First-principles data

a-InGaZnO4, O atom (bonded to 1 In and 2 Ga; 3.02 Å from the defect) (the higher in coupling of 2 such) at interstitial H (charge +1; as a hydroxyl; nearest metals Ga at 2.5 Å, Ga at 2.6 Å, In at 2.6 Å, Ga at 2.9 Å and Zn at 3.1 Å)
functional: r2SCAN
remark: such values missed their lab check; a learned potential made the glass
oxygen-17 quadrupolar coupling C_Q: 4.66 MHz
asymmetry parameter η of the electric field gradient tensor: 0.50